Simulation summary

Crystal & Symmetry & System & Method & Average volume per atom [Å^3/atom] \\
\hline
ScCdSbTe & R3m & - & PET-OMat-S (machine-learned potential) & 36 \\
Mn2B2Si & Cmmm & ε_biax = -1.6% in the (001) plane & HSE & 8 \\
PdCd3 & I4/mmm & - & GGA-PBEsol & 18 \\
CuCaP & P63/mmc & - & PET-OMat-S (machine-learned potential) & 19 \\